With r2SCAN+rVV10, we obtain for the band of the rock of BH2 bonded to Ge (one mode per cell) at the reacting site after the step BH3(g) → BH2* + H* (at neighbouring atoms of two dimers in one row (bare Si and bare Ge)) on bare silicon (001) surface with a 2×1 reconstruction (simulation cell of 2.4 nm²) (remark: the product may have lower forms) a harmonic vibrational wavenumber ν̃ of 624 cm⁻¹ and a harmonic vibrational frequency upon H-to-D isotopic substitution of 479 cm⁻¹.